DFT results

r2SCAN gives UMn2Ge2 (I4/mmm) a colour CIELAB (L*) of 74, a colour CIELAB (a*) of 0.00, a colour CIELAB (b*) of 3 and a colour CIELAB (C*) of 3.
r2SCAN predicts that CaPtGe<sub>2</sub> (Cmcm) has a colour CIELAB (L*) of 74, a colour CIELAB (a*) of 1, a colour CIELAB (b*) of 5 and a colour CIELAB (C*) of 5.
r2SCAN gives Mg<sub>5</sub>Zn<sub>4</sub>Ga (P4/mmm) a colour CIELAB (L*) of 91, a colour CIELAB (a*) of 10, a colour CIELAB (b*) of 2 and a colour CIELAB (C*) of 10.
r2SCAN predicts that ordered Ti<sub>2</sub>Ga<sub>0.5</sub>Al<sub>2.5</sub> (P4/m) has a colour CIELAB (L*) of 76, a colour CIELAB (a*) of 0.00, a colour CIELAB (b*) of 2 and a colour CIELAB (C*) of 2.
r2SCAN predicts that TaNi5Zn4 (P4/mmm) has a colour CIELAB (L*) of 81, a colour CIELAB (a*) of 1, a colour CIELAB (b*) of 11 and a colour CIELAB (C*) of 11.
r2SCAN predicts that LaSc<sub>2</sub>Zn (P4/mmm) has a colour CIELAB (L*) of 82, a colour CIELAB (a*) of -4, a colour CIELAB (b*) of -1 and a colour CIELAB (C*) of 5.
r2SCAN gives ordered BaMg<sub>2.5</sub>Zn<sub>2.5</sub> (Pmmm) a colour CIELAB (L*) of 84, a colour CIELAB (a*) of 1, a colour CIELAB (b*) of 0.00 and a colour CIELAB (C*) of 1.
r2SCAN predicts that Y<sub>3</sub>RhCu<sub>2</sub> (P-3m1) has a colour CIELAB (L*) of 71, a colour CIELAB (a*) of 4, a colour CIELAB (b*) of 5 and a colour CIELAB (C*) of 7.
r2SCAN gives CaRhAl<sub>4</sub> (Pmma) a colour CIELAB (L*) of 80, a colour CIELAB (a*) of 1, a colour CIELAB (b*) of 0.00 and a colour CIELAB (C*) of 1.
r2SCAN gives SrPdGa<sub>3</sub> (Cmcm) a colour CIELAB (L*) of 82, a colour CIELAB (a*) of -1, a colour CIELAB (b*) of 11 and a colour CIELAB (C*) of 11.
r2SCAN gives InRh5S8 (F-43m) a colour CIELAB (L*) of 70, a colour CIELAB (a*) of 3, a colour CIELAB (b*) of 1 and a colour CIELAB (C*) of 3.
r2SCAN gives Na<sub>15</sub>Sn<sub>4</sub> (I-43d) a colour CIELAB (L*) of 77, a colour CIELAB (a*) of -3, a colour CIELAB (b*) of 4 and a colour CIELAB (C*) of 5.
r2SCAN gives Ni<sub>4</sub>PtZn<sub>5</sub> (P4/mmm) a colour CIELAB (L*) of 80, a colour CIELAB (a*) of 0.00, a colour CIELAB (b*) of 12 and a colour CIELAB (C*) of 12.
r2SCAN gives LaGa<sub>2</sub>Al<sub>2</sub> (I4/mmm) a colour CIELAB (L*) of 81, a colour CIELAB (a*) of 3, a colour CIELAB (b*) of 1 and a colour CIELAB (C*) of 3.
r2SCAN predicts that Sr<sub>3</sub>Al<sub>2</sub> (Cmmm) has a colour CIELAB (L*) of 76, a colour CIELAB (a*) of 0.00, a colour CIELAB (b*) of -1 and a colour CIELAB (C*) of 1.
r2SCAN predicts that Sr<sub>2</sub>Rh<sub>4</sub>Sn<sub>3</sub>Bi (P-4m2) has a colour CIELAB (L*) of 77, a colour CIELAB (a*) of 4, a colour CIELAB (b*) of 7 and a colour CIELAB (C*) of 8.